Computed values

Calculations on TaCo2Ga (Fm-3m) (-3.6% biaxial strain in the (001) plane, other dimensions held) with HSE06 yield a lowest zone-center optical phonon frequency (negative if imaginary) of 195.5 cm-1. Calculations on Nb4Ni4SiGe3 (I4mm) (+1.5% uniaxial strain along [110], other dimensions held) with r2SCAN yield a lowest zone-center optical phonon frequency (negative if imaginary) of 103.4 cm-1. Calculations on Hf2NbSe2Te4 (P3m1) (+0.5% uniaxial strain along [11-20]) with rVV10 yield a lowest zone-center optical phonon frequency (negative if imaginary) of 18.44 cm-1. With r2SCAN, we obtain for TaP (I41md) (+1.6% biaxial strain in the (001) plane, other dimensions held) a lowest zone-center optical phonon frequency (negative if imaginary) of 135.8 cm-1. With HSE06, we obtain for L21 NbCo$_2$Al ((001) biaxial strain, ε = +1.6%) a lowest zone-center optical phonon frequency (negative if imaginary) of 201.9 cm-1. With PBEsol, we obtain for BaLaAuS$_2$Se (Cmcm, No. 63) a lowest zone-center optical phonon frequency (negative if imaginary) of 32.11 cm-1, a mean electronic dielectric constant ε$_∞$ of 7.402 and a static refractive index n(0) averaged over directions of 2.721. Calculations on ordered In$_{0.25}$Ga$_{0.75}$P$_{0.75}$As$_{0.25}$ (Amm2, No. 38) (+1% strain along the [001] axis, no transverse cell relaxation) with HSE06 yield a lowest zone-center optical phonon frequency (negative if imaginary) of 63.40 cm-1. Calculations on ZrSi2CGe2 (Imm2) (+3% biaxial strain in the (100) plane, other dimensions held) with PET-OMat-S (machine-learned potential) yield a lowest zone-center optical phonon frequency (negative if imaginary) of 61.29 cm-1.